First-principles data

* 15R-SZn: an optimally tuned hybrid (PBE-based, with a spin-orbit correction) excess of the minimum direct energy gap over Eg as predicted by the optimally tuned hybrid 0.00 eV
* zinkosite (O4SZn): an optimally tuned hybrid (PBE-based, with a spin-orbit correction) excess of the minimum direct energy gap over Eg as predicted by the optimally tuned hybrid 0.09 eV
* triclinic F7GaPd in #2: an optimally tuned hybrid (PBE-based, with a spin-orbit correction) excess of the minimum direct energy gap over Eg as predicted by the optimally tuned hybrid 0.10 eV
* monoclinic HfMg2N4Ti in #10: an optimally tuned hybrid (PBE-based, with a spin-orbit correction) excess of the minimum direct energy gap over Eg as predicted by the optimally tuned hybrid 0.00 eV
* CdAlSbSe in R3m: an optimally tuned hybrid (PBE-based, with a spin-orbit correction) excess of the minimum direct energy gap over Eg as predicted by the optimally tuned hybrid 0.00 eV
* orthorhombic AlP in #55: an optimally tuned hybrid (PBE-based) excess of the minimum direct energy gap over Eg as predicted by the optimally tuned hybrid 0.17 eV, tuned short-range exact-exchange mixing parameter 26.6 %, Wannier spread Ω of the orbital used for tuning 2.93 Å²
* rhombohedral Be2CO4 in #148: an optimally tuned hybrid (PBE-based) excess of the minimum direct energy gap over Eg as predicted by the optimally tuned hybrid 0.06 eV, tuned short-range exact-exchange mixing parameter 35.2 %, Wannier spread Ω of the orbital used for tuning 1.40 Å²
* Bi2Pt2O7 in Fd-3m: an optimally tuned hybrid (PBE-based, with a spin-orbit correction) excess of the minimum direct energy gap over Eg as predicted by the optimally tuned hybrid 0.10 eV
* LiInO2 in I41/amd: an optimally tuned hybrid (PBE-based, with a spin-orbit correction) excess of the minimum direct energy gap over Eg as predicted by the optimally tuned hybrid 0.71 eV
* monoclinic Ge3O8Ti in #12: an optimally tuned hybrid (PBE-based, with a spin-orbit correction) excess of the minimum direct energy gap over Eg as predicted by the optimally tuned hybrid 0.20 eV
* Zn9B2N8 in P213: an optimally tuned hybrid (PBE-based, with a spin-orbit correction) excess of the minimum direct energy gap over Eg as predicted by the optimally tuned hybrid 0.00 eV
* monoclinic BiCa3I3 in #11: an optimally tuned hybrid (PBE-based, with a spin-orbit correction) excess of the minimum direct energy gap over Eg as predicted by the optimally tuned hybrid 0.00 eV